Calculated properties

RPBE//rev-vdW-DF2 run on the reaction Ir(EtCp)(chd)* → Ir(cyclo[CH2CHCHCHCHCH])(EtCp)* + H* on Ir(111) precovered with 5.6 NH per nm², 1.61 nm² cell, chd: 1,3-cyclohexadiene (remark: the layer rearranges into a lower form than its reference; counts from the reactant's rearranged layer; the search may have missed a lower arrangement of the layer; the reactant is unbound in this method, so this means little) finished: activation barrier from the adsorbed reactant = 1.44 eV
rev-vdW-DF2 run on surface reaction cyclo[C(CHCH3)CH(O)CHCHCH](ads) → cyclo[C(CHCH2)CH(O)CHCHCH](ads) + H(ads) on Rh(100) (remark: this method missed its lab check) finished: activation barrier from the adsorbed reactant = 0.37 eV
RPBE//rev-vdW-DF2 run on the reaction Ru(CH3)Cp(CO)2* → RuCp(CO)2* + CH3* on Ru(0001) precovered with 1.9 (Cp) per nm², 1.59 nm² cell (remark: the reactant is unbound in this method, so this means little) finished: activation barrier from the adsorbed reactant = 0.65 eV
RPBE//rev-vdW-DF2 run on reaction MoO2(acac)2* → MoO(acac)2* + O* on Mo(110) precovered with 1.7 acac per nm², 1.75 nm² cell, acac: acetylacetonate (remark: the saddle has no imaginary mode on a rigid slab; the layer rearranges into a higher form than its reference, and a lower one may exist; the search may have missed a lower arrangement of the layer) finished: activation barrier from the adsorbed reactant = 1.12 eV, energy of the transition state relative to the gas-phase reactant = -0.08 eV, energy of the transition state less that on the clean surface, both relative to the gas = 2.20 eV